Within GFN1-xTB (tight binding), Al5As2P3 in R3m (+1.5% biaxial strain in the (0001) plane, other dimensions held) is found to have an energy relative to the unstrained cell of 4.822 meV/atom and a mean in-plane stress, positive in tension of 2.302 GPa. Zr4V3CrGe4 (zirconium vanadium chromium germanide) in C2/m (pressurized to 5 GPa) was studied in HSE, where its density of states within about 0.4 eV of the Fermi level equals 0.329 states/eV per atom. CdZnSn2As4 (cadmium zinc tin arsenide) in I-4 (pressurized to 6 GPa) was studied in MACE-MPA-0 (machine-learned potential) (remark: without LO-TO splitting), where its top optical phonon equals 256 cm-1. Within HSE, RbLiZnF6 (rubidium lithium zinc fluoride) in P312 (uniaxial [0001] strain of +1.5%, laterally clamped) (remark: without LO-TO splitting) is found to have a top optical phonon of 470 cm-1.